Computed values

| crystal | system | theory | remark | C_Q(¹⁷O) [MHz] | EFG tensor asymmetry |
|---|---|---|---|---|---|
| a-InGaZnO<sub>4</sub> | O atom (bonded to 3 In and 1 Zn; 2.82 Å from the defect) at an O vacancy (charge 0; the missing O was bonded to 1 In and 2 Zn; nearest metals Zn at 1.9 Å, In at 1.9 Å, Zn at 2.3 Å, Ga at 2.8 Å and Ga at 3.0 Å) | r²SCAN | such values missed their lab check; a learned potential made the glass | -2.88 | 0.84 |